Crystal  Symmetry  Method  Result
cubic V6RhIr  Pm-3, no. 200  r²SCAN  unscreened Drude plasma energy 3.87 eV; lowest plasmon energy 10.80 eV; negative of the ratio of the real to the imaginary part of the permittivity at 633 nm 0.23; solar absorptance of an opaque sample 33 %; VLT (10 nm film) 12 %; mean ε2 over 800–2500 nm (interband only, no Drude term) 66
monoclinic Ca6Au2Sn7  C2/m, no. 12  r²SCAN  average Bader volume per Ca atom 15.7 Å³; average Bader volume per Au atom 28.0 Å³; average Bader volume per Sn atom 38.2 Å³